Pb substituting for Zn (site 1 of 2) in 4H-ZnS (P63mc) (1 in 16) was studied in r2SCAN+rVV10, where its substitution energy equals 2.32 eV.

Ag-site Li (LiAg) in chalcopyrite silver gallium ditelluride (1-in-8 replacement) was studied in r²SCAN, where its substitution energy equals -1.63 eV.

Within r²SCAN, Nb-site Ge (GeNb) (6-fold site) in Nb3B2 (P4/mbm) (1-in-18 replacement) is found to have a substitution energy of 3.76 eV.

Cd substituting for Mg in Mg2Au9Ag (P4/mmm) (1 in 4) was studied in r²SCAN, where its substitution energy equals 1.00 eV.

Ge-site C (CGe) (site 1 of 5) in Ge5Si7 (Pm) (1-in-10 replacement) was studied in SG4 (remark: doubtful: it includes the strain energy of another functional's geometry), where its substitution energy equals 1.28 eV.

Within HSE, N-site As (AsN) in Zr6N (C2/m) (1-in-4 replacement) is found to have a substitution energy of 3.05 eV.

Sn-site Te (TeSn) in rutile tin(IV) oxide (P42/mnm) (1-in-8 replacement) was studied in HSE (remark: doubtful: it includes the strain energy of another functional's geometry), where its substitution energy equals 3.50 eV.

C-site B (BC) (site 4 of 6) in Zr2Ta2AlC3 (P3m1) (1-in-24 replacement) was studied in HSE, where its substitution energy equals 0.57 eV.

Within HSE, Hf-site Na (NaHf) in hexagonal hafnium diboride (1-in-8 replacement) is found to have a substitution energy of 4.90 eV.

Ag substituting for Cu in Sc4PtCu2Al (R-3m) (1 in 8) was studied in MS-PBEl (remark: doubtful: it includes the strain energy of another functional's geometry), where its substitution energy equals -0.12 eV.

Cu-site Zn (ZnCu) in copper sesquioxide (Fdd2) (1-in-12 replacement) was studied in r2SCAN+rVV10, where its substitution energy equals -0.81 eV.

Pt-site Pd (PdPt) in IrPtCuAl (F-43m) (1-in-8 replacement) was studied in MACE-MPA-0 (machine-learned potential), where its substitution energy equals 0.10 eV.

Te-site Be (BeTe) in γ-tellurium(IV) oxide (1-in-8 replacement) was studied in r²SCAN, where its substitution energy equals -1.88 eV.

As-site P (PAs) (next to 6 Os and 3 Zr) in ZrOsAs (P31m) (1-in-9 replacement) was studied in rSCAN (remark: doubtful: it includes the strain energy of another functional's geometry), where its substitution energy equals -0.97 eV.

Within GGA-PBEsol, Au-site Cd (CdAu) in SrAuP (P63/mmc) (1-in-8 replacement) is found to have a substitution energy of 1.23 eV.

Na substituting for Zr in ZrB2 (P-3m1) (1 in 18) was studied in OFR2 (remark: doubtful: it includes the strain energy of another functional's geometry), where its substitution energy equals 4.37 eV.

Bi-site Sn (SnBi) (11-fold site) in Au4AgIn3Bi2 (P3m1) (1-in-6 replacement) was studied in r²SCAN, where its substitution energy equals -0.16 eV.

Vanadium-site Mn (Mn(V)) (site 2 of 2) in ordered Ta1.5Nb0.5VC3 (P3m1) (1-in-8 replacement) was studied in r²SCAN (remark: doubtful), where its substitution energy equals 1.60 eV.

Within r²SCAN, Ni substituting for Al in Ga3AlSb4 (Pm) (1 in 4) is found to have a substitution energy of 1.48 eV.

Within r²SCAN, Ga-site Si (SiGa) (site 1 of 2) in Ga4Al2P3As3 (P-4m2) (1-in-16 replacement) (remark: doubtful) is found to have a substitution energy of 1.66 eV.

Within AM05, Co-site Ir (IrCo) in MgCoGe (P4/nmm) (1-in-8 replacement) (remark: doubtful: it includes the strain energy of another functional's geometry) is found to have a substitution energy of -0.24 eV.

Within HSE, Ga-site Cd (CdGa) in Pt4GaSn (P4/mmm) (1-in-4 replacement) is found to have a substitution energy of 2.17 eV.

Within GGA-PBEsol, Pd-site Fe (FePd) in Na2PdH4 (I4/mmm) (1-in-4 replacement) (remark: doubtful: the run may have ended in a false, metastable or unconverged electronic or spin state) is found to have a substitution energy of 2.63 eV.

N-site As (AsN) (6-fold site) in SrHf3N4 (P63/mmc) (1-in-24 replacement) was studied in GGA-PBEsol (remark: doubtful: two programs disagree under PBEsol), where its substitution energy equals 4.33 eV.